First-principles data

crystal  space group  case  theory  result
TaFe₂Pt  I4̄m2  (100) face, 3.7 Å slab  HSEsol  electron work function 4.37 eV
Sr5InAl8  R-3m  Ba substituting for Sr (18-fold site), 1 in 20  HSE12  electronic density of states near the Fermi level (within about 0.4 eV) 0.340 states/eV per atom
Sr₅Au₂Ga  Fmmm  -  r²SCAN  electronic density of states near the Fermi level (within about 0.4 eV) 0.733 states/eV per atom
Y₂Ir₃Ga  R3̄m  neutral antisite Ir on the Y sublattice (Ir_Y), supercell size: 48 atoms, reference: pure elements  r²SCAN  energy of formation 2.85 eV